DFT results

PdTe$_{2}$ (Pnnm, no. 58) | optB88-vdW | wavenumber of the lowest-lying optical phonon at the Brillouin zone centre (negative if imaginary) 42.08 1/cm
CdGaAlSSe3 (P1), -1% biaxial strain in the (001) plane | r²SCAN | wavenumber of the lowest-lying optical phonon at the Brillouin zone centre (negative if imaginary) 66.23 1/cm